Computed values

hexagonal wurtzite GaN, (0001) film at +1% biaxial strain, uniform polarization reversal through the layered hexagonal structure; r2SCAN+rVV10 (remark: this method missed its lab check; real films switch at far lower fields); forward-switching intrinsic E_c, from the steepest gradient of the energy–polarization path: 43.3 MV/cm; intrinsic E_c from the steepest slope of the path (backward): 43.3 MV/cm
polar o-ZrO2 with 18.8% of the cations replaced by Bi and 4.69% of the O sites left vacant as compensation, stress-free, one quasi-random Zr26Bi6O61 cell, uniform polarization reversal with oxygen crossing the cation planes, through Pbcm; DFT-r2SCAN (remark: the same calculation in r2SCAN+rVV10 missed its lab check; a more distorted form of the stress-free polar phase is lower; real films switch at far lower fields); forward-switching intrinsic E_c, from the steepest gradient of the energy–polarization path: 16.3 MV/cm; intrinsic E_c from the steepest slope of the path (backward): 11.1 MV/cm
indium-doped wurtzite ZnO (4.17% of the cation sites) with 2.08% compensating cation vacancies, stress-free, one quasi-random Zn45In2O48 cell, uniform polarization reversal through the layered hexagonal structure; DFT-PBEsol (remark: the same calculation in r2SCAN+rVV10 missed its lab check; real films switch at far lower fields); forward-switching intrinsic E_c, from the steepest gradient of the energy–polarization path: 15.2 MV/cm; intrinsic E_c from the steepest slope of the path (backward): 16.0 MV/cm
Pca2_1 Hf0.5Zr0.5O2:(Y,Sc) with 6.25% Y and 6.25% Sc on the cation sublattice and 3.12% charge-compensating V_O on the O sublattice, stress-free, one quasi-random Hf14Zr14Y2Sc2O62 cell, uniform polarization reversal with oxygen crossing the cation planes, through Pbcm; DFT-PBEsol (remark: the same calculation in r2SCAN+rVV10 missed its lab check; the polar phase is strongly distorted; real films switch at far lower fields); forward-switching intrinsic E_c, from the steepest gradient of the energy–polarization path: 24.8 MV/cm; intrinsic E_c from the steepest slope of the path (backward): 23.2 MV/cm
wurtzite-type AlN with gadolinium substituted on 16.7% of the cation sites, (0001) film at -2% biaxial strain, one quasi-random Al40Gd8N48 cell, uniform polarization reversal through the layered hexagonal structure; DFT (LDA) (remark: the same calculation in r2SCAN+rVV10 missed its lab check; real films switch at far lower fields); forward-switching intrinsic E_c, from the steepest gradient of the energy–polarization path: 45.0 MV/cm; intrinsic E_c from the steepest slope of the path (backward): 44.1 MV/cm
wurtzite AlN with Ca on 4.17% of the cation sites and Ta on 2.08% of the cation sites, stress-free, one quasi-random Al45Ca2TaN48 cell, uniform polarization reversal through the layered hexagonal structure; DFT-PBEsol (remark: the same calculation in r2SCAN+rVV10 missed its lab check; real films switch at far lower fields); forward-switching intrinsic E_c, from the steepest gradient of the energy–polarization path: 23.9 MV/cm; intrinsic E_c from the steepest slope of the path (backward): 23.9 MV/cm
germanium-doped wurtzite AlN (6.25% of the cation sites) with 2.08% compensating cation vacancies, stress-free, one quasi-random Al44Ge3N48 cell, uniform polarization reversal through the layered hexagonal structure; DFT-PBEsol (remark: the same calculation in r2SCAN+rVV10 missed its lab check; real films switch at far lower fields); forward-switching intrinsic E_c, from the steepest gradient of the energy–polarization path: 26.9 MV/cm; intrinsic E_c from the steepest slope of the path (backward): 26.8 MV/cm
Mg-Zr co-doped wurtzite AlN with 12.5% Mg and 12.5% Zr on the cation sites, stress-free, one quasi-random Al36Mg6Zr6N48 cell, uniform polarization reversal through the layered hexagonal structure; DFT-r2SCAN (remark: the same calculation in r2SCAN+rVV10 missed its lab check; real films switch at far lower fields); forward-switching intrinsic E_c, from the steepest gradient of the energy–polarization path: 18.2 MV/cm; intrinsic E_c from the steepest slope of the path (backward): 18.4 MV/cm
polar orthorhombic (Pca21) HfO2 with Ce on 6.25% of the cation sites, (001) film at 0% biaxial strain, one quasi-random Hf30Ce2O64 cell, uniform polarization reversal with oxygen crossing the cation planes, through Pbcm; DFT-r2SCAN (remark: the same calculation in r2SCAN+rVV10 missed its lab check; real films switch at far lower fields); forward-switching intrinsic E_c, from the steepest gradient of the energy–polarization path: 18.1 MV/cm; intrinsic E_c from the steepest slope of the path (backward): 18.1 MV/cm
polar o-Hf0.5Zr0.5O2 with 6.25% of the cations replaced by Pb and 3.12% of the O sites left vacant as compensation, stress-free, one quasi-random Hf15Zr15Pb2O62 cell, uniform polarization reversal with the polar and spacer layers swapping roles; r2SCAN+rVV10 (remark: this method missed its lab check; real films switch at far lower fields); forward-switching intrinsic E_c, from the steepest gradient of the energy–polarization path: 11.1 MV/cm; intrinsic E_c from the steepest slope of the path (backward): 3.7 MV/cm
Pca2_1 ZrO2:(Al,Sc) with 3.12% Al and 3.12% Sc on the cation sublattice and 1.56% charge-compensating V_O on the O sublattice, stress-free, one quasi-random Zr30AlScO63 cell, uniform polarization reversal through the tetragonal structure; DFT-PBEsol (remark: the same calculation in r2SCAN+rVV10 missed its lab check; real films switch at far lower fields); forward-switching intrinsic E_c, from the steepest gradient of the energy–polarization path: 7.5 MV/cm; intrinsic E_c from the steepest slope of the path (backward): 5.1 MV/cm
ferroelectric Pca21-phase Hf0.5Zr0.5O2 with uncompensated V_O (1.56% of O sites), stress-free, one quasi-random Hf16Zr16O63 cell, uniform polarization reversal with the polar and spacer layers swapping roles; r2SCAN+rVV10 (remark: this method missed its lab check; real films switch at far lower fields); forward-switching intrinsic E_c, from the steepest gradient of the energy–polarization path: 14.6 MV/cm; intrinsic E_c from the steepest slope of the path (backward): 12.4 MV/cm
Ge-doped polar orthorhombic Hf0.5Zr0.5O2 (Pca2₁) with Ge on 6.25% of cation sites, (111) film at +2% biaxial strain, one quasi-random Hf15Zr15Ge2O64 cell, uniform polarization reversal with oxygen crossing the cation planes, through Pbcm; DFT-PBEsol (remark: the same calculation in r2SCAN+rVV10 missed its lab check; real films switch at far lower fields); forward-switching intrinsic E_c, from the steepest gradient of the energy–polarization path: 20.4 MV/cm; intrinsic E_c from the steepest slope of the path (backward): 18.0 MV/cm
Ge-doped polar orthorhombic (Pca2_1) Hf0.5Zr0.5O2 with Ge on 6.25% of the cation sites and uncompensated vacancies on 1.56% of the O sites, stress-free, one quasi-random Hf15Zr15Ge2O63 cell, uniform polarization reversal with oxygen crossing the cation planes, through Pbcm; DFT-PBEsol (remark: the same calculation in r2SCAN+rVV10 missed its lab check; real films switch at far lower fields); forward-switching intrinsic E_c, from the steepest gradient of the energy–polarization path: 14.6 MV/cm; intrinsic E_c from the steepest slope of the path (backward): 14.4 MV/cm
polar o-ZrO2 with 6.25% of the cations replaced by Mn and 3.12% of the O sites left vacant as compensation, stress-free, one quasi-random Zr30Mn2O62 cell, uniform polarization reversal with the polar and spacer layers swapping roles; DFT-r2SCAN (remark: the same calculation in r2SCAN+rVV10 missed its lab check; real films switch at far lower fields); forward-switching intrinsic E_c, from the steepest gradient of the energy–polarization path: 7.8 MV/cm; intrinsic E_c from the steepest slope of the path (backward): 3.2 MV/cm
wurtzite-type GaN with scandium substituted on 8.33% of the cation sites, (0001) film at -2% biaxial strain, one quasi-random Ga44Sc4N48 cell, uniform polarization reversal through the layered hexagonal structure; r2SCAN+rVV10 (remark: this method missed its lab check; real films switch at far lower fields); forward-switching intrinsic E_c, from the steepest gradient of the energy–polarization path: 49.3 MV/cm; intrinsic E_c from the steepest slope of the path (backward): 48.8 MV/cm
polar orthorhombic (Pca21) HfO2 with Pb on 6.25% of the cation sites and compensating vacancies on 3.12% of the O sites, stress-free, one quasi-random Hf30Pb2O62 cell, uniform polarization reversal with oxygen crossing the cation planes, through Pbcm; r2SCAN+rVV10 (remark: this method missed its lab check; real films switch at far lower fields); forward-switching intrinsic E_c, from the steepest gradient of the energy–polarization path: 17.0 MV/cm; intrinsic E_c from the steepest slope of the path (backward): 17.1 MV/cm
Ce-doped polar orthorhombic Hf0.5Zr0.5O2 (Pca2₁) with Ce on 3.12% of cation sites, stress-free, one quasi-random Zr16Hf15CeO64 cell, uniform polarization reversal with the polar and spacer layers swapping roles; DFT-r2SCAN (remark: the same calculation in r2SCAN+rVV10 missed its lab check; another path to the same state is lower; real films switch at far lower fields); forward-switching intrinsic E_c, from the steepest gradient of the energy–polarization path: 13.2 MV/cm; intrinsic E_c from the steepest slope of the path (backward): 12.9 MV/cm
polar o-HfO2 with 18.8% of the cations replaced by Lu and 4.69% of the O sites left vacant as compensation, stress-free, one quasi-random Hf26Lu6O61 cell, uniform polarization reversal with the polar and spacer layers swapping roles; r2SCAN+rVV10 (remark: this method missed its lab check; the polar phase is strongly distorted; a more distorted form of the stress-free polar phase is lower; real films switch at far lower fields); forward-switching intrinsic E_c, from the steepest gradient of the energy–polarization path: 10.4 MV/cm; intrinsic E_c from the steepest slope of the path (backward): 1.7 MV/cm
wurtzite-type GaN with scandium substituted on 41.7% of the cation sites, (0001) film at 0% biaxial strain, one quasi-random Ga28Sc20N48 cell, uniform polarization reversal through the layered hexagonal structure; DFT-r2SCAN (remark: the same calculation in r2SCAN+rVV10 missed its lab check; real films switch at far lower fields); forward-switching intrinsic E_c, from the steepest gradient of the energy–polarization path: 21.6 MV/cm; intrinsic E_c from the steepest slope of the path (backward): 21.5 MV/cm
Pca2₁ Hf0.5Zr0.5O2 with Sc on 12.5% and Ta on 12.5% of the cation sites, stress-free, one quasi-random Hf12Zr12Sc4Ta4O64 cell, uniform polarization reversal through the tetragonal structure; DFT-PBEsol (remark: the same calculation in r2SCAN+rVV10 missed its lab check; real films switch at far lower fields); forward-switching intrinsic E_c, from the steepest gradient of the energy–polarization path: 14.2 MV/cm; intrinsic E_c from the steepest slope of the path (backward): 17.6 MV/cm
Si-doped polar orthorhombic (Pca2_1) ZrO2 with Si on 3.12% of the cation sites and uncompensated vacancies on 3.12% of the O sites, stress-free, one quasi-random Zr31SiO62 cell, uniform polarization reversal with oxygen crossing the cation planes, through Pbcm; DFT-PBEsol (remark: the same calculation in r2SCAN+rVV10 missed its lab check; real films switch at far lower fields); forward-switching intrinsic E_c, from the steepest gradient of the energy–polarization path: 14.7 MV/cm; intrinsic E_c from the steepest slope of the path (backward): 14.1 MV/cm
polar o-Hf0.5Zr0.5O2 with 6.25% of the cations replaced by Sc and 1.56% of the O sites left vacant as compensation, (111) film at 0% biaxial strain, one quasi-random Hf15Zr15Sc2O63 cell, uniform polarization reversal through the tetragonal structure; DFT-r2SCAN (remark: the same calculation in r2SCAN+rVV10 missed its lab check; real films switch at far lower fields); forward-switching intrinsic E_c, from the steepest gradient of the energy–polarization path: 11.8 MV/cm; intrinsic E_c from the steepest slope of the path (backward): 11.0 MV/cm
polar o-HfO2 with 6.25% of the cations replaced by Al and 1.56% of the O sites left vacant as compensation, stress-free, one quasi-random Hf30Al2O63 cell, uniform polarization reversal with oxygen crossing the cation planes, through Pbcm; DFT-r2SCAN (remark: the same calculation in r2SCAN+rVV10 missed its lab check; real films switch at far lower fields); forward-switching intrinsic E_c, from the steepest gradient of the energy–polarization path: 19.8 MV/cm; intrinsic E_c from the steepest slope of the path (backward): 16.8 MV/cm